Simulation summary

Formula & Symmetry & System & Method & Remark & Total magnetic moment per atom [μB/atom] \\
\hline
WVSe3Te & P3m1 & on the lattice of WMoSe3Te & r2SCAN+D3(BJ) & - & 0.17 \\
CuCeOSe & P4/nmm & - & PBEsol & - & 0.25 \\
Ni4N & Pm-3m & - & HSE06 & doubtful: the cells may be in different spin or electronic states, so their differences needn't come from the stated change & 0.53 \\
CrCuCoS$_{4}$ & P222 & - & LDA & - & 0.18 \\
NiMg$_{2}$O$_{3}$ & P-3m1 & - & HSE06 & - & 0.33 \\
PdPt$_{2}$Ni & P4/mmm & - & r2SCAN-L & - & 0.48 \\
NiMnTe$_{4}$ & P2/m & - & rVV10 & - & 0.43 \\
NiPbF6 & R-3 & - & AK13 & - & 0.25 \\
1T-VSe$_{2}$ & - & under biaxial strain of +1.6% in the (0001) plane & rVV10 & - & 0.31 \\
ZnVCaF$_{6}$ & P312 & at the lattice parameters of SrVZnF$_{6}$ & r2SCAN+D3(BJ) & - & 0.33 \\
Ga$_{2}$Fe & Pmmm & - & PBEsol & - & 0.00 \\
Fe4AsP & Imma & - & HSE06 & not the ground state; doubtful: the cell isn't fully relaxed & 2.14 \\
Ba2FeInO6 & Fm-3m & - & HSE06 & not the ground state & 0.30 \\
BiMn$_{2}$Se & C2/m & - & HSEsol & - & 2.29 \\
Pt2NiGa & P4/mmm & - & HSE12s & doubtful: the run may have ended in a false, metastable or unconverged electronic or spin state & 0.43 \\
Zn3Pt6CoNi2 & C2/m & - & r2SCAN & doubtful & 0.39 \\